Computed values

With r2SCAN+rVV10, we obtain for melt-quenched amorphous Ga–Ge–Si–Se (11 at.% Ga, 25 at.% Ge, 20 at.% Si and 44 at.% Se) (remark: a learned potential made the glass) a mass per unit volume of 4.290 g/cc, an E-modulus of 41.4 GPa, an average coordination number Z of 3.21, a bond length (mean) of 2.421 Å and a formation energy E$_f$ of -0.207 eV/atom. With r2SCAN+rVV10, we obtain for melt-quenched amorphous zinc tungsten oxide (W/(Zn+W) = 0.2) (remark: a learned potential made the glass) a mass per unit volume of 5.971 g/cc, an E-modulus of 68.7 GPa, a mean cation coordination number of 4.44, a bond length (mean) of 1.951 Å and a formation energy E$_f$ of -1.78 eV/atom. Calculations on amorphous In20Si14Se66 with r2SCAN+rVV10 (remark: a learned potential made the glass) yield a mass per unit volume of 4.433 g/cc, an E-modulus of 19.2 GPa, an average coordination number Z of 3.08, a bond length (mean) of 2.525 Å and a formation energy E$_f$ of -0.440 eV/atom. Calculations on melt-quenched amorphous Si–Te–Se (25 at.% Si, 40 at.% Te and 35 at.% Se) with r2SCAN+rVV10 (remark: a learned potential made the glass) yield a mass per unit volume of 4.162 g/cc, an E-modulus of 13.4 GPa, an average coordination number Z of 2.53, a bond length (mean) of 2.452 Å and a formation energy E$_f$ of -0.172 eV/atom. Calculations on melt-quenched amorphous Si-O-N (N/(N+O) = 0.75) with r2SCAN+rVV10 (remark: a learned potential made the glass) yield a mass per unit volume of 2.911 g/cc, an E-modulus of 212 GPa, a mean cation coordination number of 3.99, a bond length (mean) of 1.720 Å and a formation energy E$_f$ of -1.45 eV/atom. Calculations on melt-quenched amorphous Si-Al-Y-O-N (cation ratio Si:Al:Y = 54.5:40.5:5, N/(N+O) = 0.2) with a learned potential yield a density (d) of 2.808 g/cc, a number of atoms per unit volume of 79.12 atoms/nm³ and a mean cation coordination number of 4.23. Calculations on melt-quenched amorphous Ag–Ge–Te–Se (7 at.% Ag, 26 at.% Ge, 22 at.% Te and 45 at.% Se) with r2SCAN+rVV10 (remark: a learned potential made the glass) yield a mass per unit volume of 5.029 g/cc, an E-modulus of 22.2 GPa, an average coordination number Z of 2.92, a bond length (mean) of 2.544 Å and a formation energy E$_f$ of -0.0842 eV/atom. With r2SCAN+rVV10, we obtain for melt-quenched amorphous Si-B-O-N (cation ratio Si:B = 76:24, N/(N+O) = 0.05) (remark: a learned potential made the glass) a mass per unit volume of 2.206 g/cc, an E-modulus of 58.9 GPa, a mean cation coordination number of 3.74, a bond length (mean) of 1.579 Å and a formation energy E$_f$ of -2.75 eV/atom. Calculations on melt-quenched amorphous ZnWMgO$_x$ (Zn:W:Mg = 70:20:10) with r2SCAN+rVV10 (remark: a learned potential made the glass) yield a mass per unit volume of 5.910 g/cc, an E-modulus of 77.8 GPa, a mean cation coordination number of 4.53, a bond length (mean) of 1.961 Å and a formation energy E$_f$ of -1.91 eV/atom. With a learned potential, we obtain for amorphous Si37Mg36Al27 oxide a density (d) of 2.645 g/cc, a number of atoms per unit volume of 79.01 atoms/nm³ and a mean cation coordination number of 4.347. Calculations on amorphous Si95Al5 oxide with r2SCAN+rVV10 (remark: a learned potential made the glass) yield a mass per unit volume of 2.244 g/cc, an E-modulus of 71.7 GPa, a mean cation coordination number of 4.01, a bond length (mean) of 1.626 Å and a formation energy E$_f$ of -2.97 eV/atom. With r2SCAN+rVV10, we obtain for melt-quenched amorphous Si-B-O-N (cation ratio Si:B = 66:34, N/(N+O) = 0.43) (remark: a learned potential made the glass) a mass per unit volume of 2.486 g/cc, an E-modulus of 118 GPa, a mean cation coordination number of 3.63, a bond length (mean) of 1.611 Å and a formation energy E$_f$ of -1.94 eV/atom. With r2SCAN+rVV10, we obtain for melt-quenched amorphous zirconium titanium hafnium oxide (Ti/(Zr+Ti+Hf) = 0.34, Hf/(Zr+Ti+Hf) = 0.25) (remark: a learned potential made the glass) a mass per unit volume of 6.057 g/cc, an E-modulus of 136 GPa, a mean cation coordination number of 6.32, a bond length (mean) of 2.073 Å and a formation energy E$_f$ of -3.56 eV/atom. With r2SCAN+rVV10, we obtain for melt-quenched amorphous As–Te–Se (40 at.% As, 48 at.% Te and 12 at.% Se) (remark: a learned potential made the glass) a mass per unit volume of 5.256 g/cc, an E-modulus of 19.8 GPa, an average coordination number Z of 2.48, a bond length (mean) of 2.618 Å and a formation energy E$_f$ of 0.0923 eV/atom. With r2SCAN+rVV10, we obtain for amorphous Si84Al16 oxynitride with 59% N (remark: a learned potential made the glass) a mass per unit volume of 2.918 g/cc, an E-modulus of 197 GPa, a mean cation coordination number of 4.03, a bond length (mean) of 1.727 Å and a formation energy E$_f$ of -1.80 eV/atom. Calculations on melt-quenched amorphous Ge–Te–S (7 at.% Ge, 54 at.% Te and 39 at.% S) with r2SCAN+rVV10 (remark: a learned potential made the glass) yield a mass per unit volume of 4.516 g/cc, an E-modulus of 17.4 GPa, an average coordination number Z of 2.28, a bond length (mean) of 2.530 Å and a formation energy E$_f$ of 0.0495 eV/atom. With r²SCAN, we obtain for a-Ni–La–Au–P (61 at.% Ni, 18 at.% La, 11 at.% Au and 10 at.% P) (remark: a learned potential made the glass) a mass per unit volume of 8.934 g/cc, an average coordination number Z of 10.9, a bond length (mean) of 2.747 Å and a formation energy E$_f$ of -0.383 eV/atom. Calculations on melt-quenched amorphous SiBPO$_x$ (Si:B:P = 65:18:17) with r2SCAN+rVV10 (remark: a learned potential made the glass) yield a mass per unit volume of 2.187 g/cc, an E-modulus of 56.8 GPa, a mean cation coordination number of 3.85, a bond length (mean) of 1.572 Å and a formation energy E$_f$ of -2.75 eV/atom. With r2SCAN+rVV10, we obtain for melt-quenched amorphous Si-Al-O-N (cation ratio Si:Al = 71:29, N/(N+O) = 0.2) (remark: a learned potential made the glass) a mass per unit volume of 2.570 g/cc, an E-modulus of 106 GPa, a mean cation coordination number of 4.03, a bond length (mean) of 1.693 Å and a formation energy E$_f$ of -2.56 eV/atom. Calculations on Al0.32B0.31Si0.25Zr0.12O1.685 glass with r2SCAN+rVV10 (remark: a learned potential made the glass) yield a mass per unit volume of 2.743 g/cc, an E-modulus of 73.9 GPa, a mean cation coordination number of 4.02, a bond length (mean) of 1.706 Å and a formation energy E$_f$ of -2.97 eV/atom. Calculations on melt-quenched amorphous SiKNaPO$_x$ (Si:K:Na:P = 50:30:10:10) with r2SCAN+rVV10 (remark: a learned potential made the glass) yield a mass per unit volume of 2.385 g/cc, an E-modulus of 36.7 GPa, a mean cation coordination number of 4.95, a bond length (mean) of 2.192 Å and a formation energy E$_f$ of -2.73 eV/atom. With r2SCAN+rVV10, we obtain for melt-quenched amorphous As–Se–S (22 at.% As, 49 at.% Se and 29 at.% S) (remark: a learned potential made the glass) a mass per unit volume of 3.677 g/cc, an E-modulus of 12.0 GPa, an average coordination number Z of 2.22, a bond length (mean) of 2.323 Å and a formation energy E$_f$ of 0.0242 eV/atom. Calculations on melt-quenched amorphous As–S (54 at.% As and 46 at.% S) with a learned potential yield a density (d) of 3.334 g/cc, a number of atoms per unit volume of 36.37 atoms/nm³ and a MCN of 2.543. Calculations on melt-quenched amorphous Si-Al-Y-O-N (cation ratio Si:Al:Y = 44:36:20, N/(N+O) = 0.2) with r2SCAN+rVV10 (remark: a learned potential made the glass) yield a mass per unit volume of 3.389 g/cc, an E-modulus of 121 GPa, a mean cation coordination number of 4.60, a bond length (mean) of 1.906 Å and a formation energy E$_f$ of -2.83 eV/atom.